Calculated properties

At the r2SCAN with HSE06 band edges level, a crystalline Mo3Tl/HfO2 gate stack, interfacial oxygen 7 nm⁻² (remark: a learned potential made the glass; doubtful) shows a p-type SBH of 3.206 eV.